{"formula": "B2 MgLi", "sg": "Pm-3m", "xc": "PBE", "volume [Å3/atom]": 20}